Computed values

Calculations on RuNi<sub>3</sub> (Pm-3m, no. 221) (in the unit cell of RuPd<sub>3</sub>) with OFR2 yield a total magnetic moment per atom of 1.2 μB/atom. With OFR2, we obtain for Rh<sub>8</sub>FeCo (Cmmm, no. 65) (remark: doubtful: it includes the strain energy of another functional's geometry) an E<sub>form</sub> of 0.0 eV per atom.